{"compound": "tetragonal PbZrBa2O6", "space_group": "P4/mmm", "method": "PBE", "density [g/cm³]": 7.046, "mean distance to the nearest neighbour [Å]": 2.301, "lattice constant a [Å]": 4.294, "lattice constant c [Å]": 8.551, "mean distance from the Pb site to its 6 nearest neighbours [Å]": 2.163}
{"compound": "KBe2BO3H2", "space_group": "R32", "method": "PBE", "density [g/cm³]": 1.843, "mean distance to the nearest neighbour [Å]": 1.569, "lattice constant a [Å]": 4.465, "lattice constant c [Å]": 18.46, "mean distance from the H site to its first shell of neighbours [Å]": 1.455}
{"compound": "trigonal Pt2SnSe6", "space_group": "P-3m1", "method": "PBE+D3(BJ)", "density [g/cm³]": 8.379, "mean distance to the nearest neighbour [Å]": 2.594, "lattice constant a [Å]": 3.796, "lattice constant c [Å]": 15.61, "mean distance from the Se site to its 3 nearest neighbours [Å]": 2.595}
{"compound": "TiIrRu2Si4", "space_group": "Pm", "method": "PBEsol", "density [g/cm³]": 8.534, "mean distance to the nearest neighbour [Å]": 2.458, "lattice constant a [Å]": 5.316, "lattice constant b [Å]": 3.958, "lattice constant c [Å]": 5.322, "β of the conventional cell [°]": 105.5}